DFT results

LC-ωPBE predicts that a Ge dangling bond (backed by two Ge and one O) near the interface of Al2O3 on Ge(001) (0.9 Å into the Ge from interface 1, the upper (001) face of Ge against Al2O3, total charge 0, reaction: Ge• + HCl → Ge-Cl + H) (remark: one path at one site in one model; the released atom ends up bonded, not free; not checked against measurements) has a forward barrier of 0.33 eV, a reverse barrier of 1.23 eV and a reaction energy (final less initial state) of -0.90 eV.
r2SCAN meta-GGA gives S diffusion along the Σ27 (115)[1-10] symmetric tilt grain boundary in fcc Cu (remark: this method missed its lab check) a migration barrier of the pair of substitutional S and a vacancy on Cu sites (along [1-10]) of 0.62 eV, a migration barrier of the pair of substitutional S and a vacancy on Cu sites (along [55-2]) of 0.69 eV, a migration barrier of the S interstitial or interstitialcy (along [1-10]) of 0.35 eV and a migration barrier of the S interstitial or interstitialcy (along [55-2]) of 1.30 eV.
GGA-PBEsol predicts that the band of the torsion of OH bonded to Si (one mode per cell) at the reacting site before the step O-HfCl3* + iPrOH → O-HfCl2(OiPr)* + HCl (earlier: HfCl4 binds at O-H and loses Cl as HCl) on alpha-cristobalite SiO2 (101) surface carrying 4.9 × 10¹⁴ single silanols/cm² (cell covering 1.6 square nanometres) (remark: not checked against measurements; rough, from few k-points) has an infrared intensity (per cell, summed over both in-plane directions) of 110 km/mol.
rev-vdW-DF2 gives the band of the antisymmetric C-H stretch of CH3 bonded to two Zn (the higher in wavenumber of 2 such; one mode per cell) at the reacting site after the step AlMe2* → AlMe* + Me* (earlier: AlMe3 monomer dissociates at its bond to Me) on bare amorphous InGaZnO4 (cell covering 1.2 square nanometres) (remark: such values missed their lab check in r2SCAN+rVV10; one small patch, and a learned potential made the glass; the product may have lower forms) a harmonic wavenumber of 3025 cm-1.